First-principles data

V_W^{0} (site 3 of 3) in Mo5W7 [No. 65] (cell size N_atoms = 24) was studied in GGA-PBEsol, where its density of states within about 0.4 eV of the Fermi energy equals 0.602 states/eV per atom.
NiZrGe [No. 129] was studied in GGA-PBEsol, where its density of states within about 0.4 eV of the Fermi energy equals 0.597 states/eV per atom.
CoRu5 [No. 164] was studied in r2SCAN meta-GGA, where its density of states within about 0.4 eV of the Fermi energy equals 0.851 states/eV per atom, its spin polarisation in the vicinity of the Fermi level equals -8.11 % and its largest single-site spin moment (m_max) equals 1.789 μB.
In3Pd4MgBa2 [No. 21] was studied in r2SCAN meta-GGA, where its density of states within about 0.4 eV of the Fermi energy equals 0.505 states/eV per atom.
Within GAM, Mo3K2As3 [No. 187] is found to have a density of states within about 0.4 eV of the Fermi energy of 0.529 states/eV per atom.
H_i^{0} in ordered Zr0.5Ti0.5TaSi4 [No. 38] (cell size N_atoms = 36) was studied in r2SCAN meta-GGA, where its density of states within about 0.4 eV of the Fermi energy equals 0.393 states/eV per atom.
Pd3Al [P4/mbm] was studied in DFT-LDA, where its density of states within about 0.4 eV of the Fermi energy equals 0.622 states/eV per atom.
La2Ca3 [No. 166] was studied in rev-vdW-DF2, where its density of states within about 0.4 eV of the Fermi energy equals 1.437 states/eV per atom.
Hf5ScSi4 [No. 83] was studied in HSE06 hybrid DFT, where its density of states within about 0.4 eV of the Fermi energy equals 0.536 states/eV per atom.
Cu4Pd7Ti [No. 164] was studied in HSE06 hybrid DFT, where its density of states within about 0.4 eV of the Fermi energy equals 0.355 states/eV per atom.
Si_Al in AlIn2Sc5 [No. 69] (1-in-4 replacement) was studied in HSE06 hybrid DFT, where its density of states within about 0.4 eV of the Fermi energy equals 0.771 states/eV per atom.
Al substituting for B in AlB2-type YB2 [P6/mmm] (1 in 16) was studied in r2SCAN meta-GGA, where its density of states within about 0.4 eV of the Fermi energy equals 0.309 states/eV per atom.
Within HSE06 hybrid DFT, Pt_Si in A15 Cr3Si (1-in-8 replacement) is found to have a density of states within about 0.4 eV of the Fermi energy of 0.511 states/eV per atom.
Se_S (site 1 of 2) in Zr3S2Te4 [No. 156] (with 12.5% selenium) was studied in HSE06+D3(BJ) (remark: doubtful: the k-mesh, or the interpolation on it, may be too coarse), where its density of states within about 0.4 eV of the Fermi energy equals 0.152 states/eV per atom.
Within AM05, Ta_Mn in CuAu-I-type MnPt (1-in-16 replacement) (remark: doubtful: the run may have ended in a false, metastable or unconverged electronic or spin state) is found to have a density of states within about 0.4 eV of the Fermi energy of 0.596 states/eV per atom.
Within BLYP, V_C^{0} (site 3 of 3) in W3Ta2C5 [No. 38] (cell size N_atoms = 30) is found to have a density of states within about 0.4 eV of the Fermi energy of 0.435 states/eV per atom.
Within GGA-PBEsol, SnPtSm [No. 189] is found to have a density of states within about 0.4 eV of the Fermi energy of 2.839 states/eV per atom, a spin polarisation in the vicinity of the Fermi level of 84.52 % and a largest single-site spin moment (m_max) of 5.504 μB.
Pb_Mg in SnTiMg2 [No. 123] (1-in-16 replacement) was studied in HSE06 hybrid DFT, where its density of states within about 0.4 eV of the Fermi energy equals 0.456 states/eV per atom.
Within r2SCAN meta-GGA, W4CoCuAl10 [Pmmm] is found to have a density of states within about 0.4 eV of the Fermi energy of 0.226 states/eV per atom, a spin polarisation in the vicinity of the Fermi level of -40.72 % and a largest single-site spin moment (m_max) of 1.813 μB.
Within HSE06 hybrid DFT, V_La^{0} in Cr2LaSi2C [No. 123] (cell size N_atoms = 24) (remark: doubtful: the cells may be in different spin or electronic states, so their differences needn't come from the stated change) is found to have a density of states within about 0.4 eV of the Fermi energy of 0.284 states/eV per atom.
Within r2SCAN meta-GGA, V_W^{0} (site 2 of 2) in Pt11W3 [No. 6] (cell size N_atoms = 28) is found to have a density of states within about 0.4 eV of the Fermi energy of 0.732 states/eV per atom.
Within rev-vdW-DF2, a neutral W vacancy (site 2 of 2) in TiNb2WC2 [Pm] (24-atom cell) is found to have a density of states within about 0.4 eV of the Fermi energy of 0.644 states/eV per atom.
In2Ba3Ge2 [No. 71] was studied in GGA-PBEsol, where its density of states within about 0.4 eV of the Fermi energy equals 0.509 states/eV per atom.
V_Sc^{0} in Ga2Sc2La [No. 139] (cell size N_atoms = 25) was studied in HSE06 hybrid DFT, where its density of states within about 0.4 eV of the Fermi energy equals 0.704 states/eV per atom.
V_Ti^{0} (site 5 of 6) in Ti2CN [No. 156] (cell size N_atoms = 48) was studied in MGGAC, where its density of states within about 0.4 eV of the Fermi energy equals 0.221 states/eV per atom.
Within BLYP, Al3PtSr [No. 42] is found to have a density of states within about 0.4 eV of the Fermi energy of 0.483 states/eV per atom.
Within DFT-LDA, Cd2Pt2SiGe [Pmc21] is found to have a density of states within about 0.4 eV of the Fermi energy of 0.335 states/eV per atom.
Within r²SCAN+rVV10, V_Pt^{0} in PtCrMo2N [No. 123] (cell size N_atoms = 30) (remark: doubtful) is found to have a density of states within about 0.4 eV of the Fermi energy of 0.633 states/eV per atom, a spin polarisation in the vicinity of the Fermi level of -2.94 %, a net spin magnetisation per cell of 9.505 μB and a largest single-site spin moment (m_max) of 2.404 μB.
Se_As (next to 1 Ca, 3 Y and 2 Zr) in ZrY2CaAs4 [No. 10] (1-in-16 replacement) was studied in SOGGA, where its density of states within about 0.4 eV of the Fermi energy equals 0.188 states/eV per atom.
Nb substituting for W (next to 8 V) in V5W4 [P-3m1] (1 in 16) was studied in GGA-PBEsol, where its density of states within about 0.4 eV of the Fermi energy equals 1.011 states/eV per atom.
Within OFR2, a neutral Pd vacancy in Mg4RhPd2Ag [R-3m] (32-atom cell) is found to have a density of states within about 0.4 eV of the Fermi energy of 0.402 states/eV per atom.
Ag_Ni in NiTi3Ge2Si2 [No. 6] (1-in-4 replacement) was studied in GGA-PBEsol, where its density of states within about 0.4 eV of the Fermi energy equals 0.565 states/eV per atom.